| formula | space group | method | formation energy per atom [eV per atom] |
|---|---|---|---|
| tetragonal Ti4MoB2HSe | No. 140 | DFT-PBEsol | -0.88 |
| orthorhombic Pd4AgHg3 | No. 65 | DFT (r2SCAN) | -0.22 |
| Hf4AlPb2N2 | P63/mmc | r2SCAN+rVV10 | -0.97 |
| Ho6Ni13Ga3 | P-3m1 | DFT (r2SCAN) | -0.49 |
| KBe4P3 | Cmcm | DFT (r2SCAN) | -0.42 |
| triclinic Ca15LaHf15AsO48 | No. 1 | DFT (r2SCAN) | -3.56 |
| cubic Ru15Os16IrSi32 | No. 229 | DFT (r2SCAN) | -0.49 |
| orthorhombic K2LaSb3O10 | No. 34 | DFT (r2SCAN) | -2.02 |